r2SCAN meta-GGA predicts that the strontium rhodium germanide SrRh<sub>6</sub>Ge<sub>4</sub> (No. 187) has a net magnetization of 0.0 Bohr magnetons per atom.
r²SCAN+rVV10 gives tetragonal TlSe (No. 140) a compression modulus of 31 GPa. Measurements on it find a bulk modulus of 26.8 GPa (TlSe type (TlSe I), polycrystal, 298 K, high-pressure X-ray diffraction).
RPBE gives a (11-21)-oriented surface of zirconium oxide Zr<sub>3</sub>O (No. 182) an E<sub>ads</sub>(N) from RPBE of -3.34 eV.
r2SCAN meta-GGA gives Pu<sub>2</sub>B<sub>3</sub>C<sub>2</sub> (No. 65) a V/N of 12 A^3/atom.
r²SCAN0 gives the strontium calcium oxide Sr<sub>26</sub>CaO<sub>27</sub> (No. 225) a calculated bandgap of 5.9 eV.
r²SCAN+U predicts that BaTi4O6 (P4/mmm) has a largest atomic magnetic moment of 0.67 μB, a net magnetization of 0.00 T and a ferromagnetic stabilization energy relative to the lowest competing magnetic order of -31 meV per magnetic atom.
r²SCAN+rVV10 gives the (10-17) surface of LaBi3Te6 (R3m) (remark: may be polar) a surface energy of 0.5 J/m².
HSEsol gives Ga<sub>16</sub>WTe<sub>8</sub>Se<sub>31</sub> (No. 8) a net magnetization of 0.0 Bohr magnetons per atom.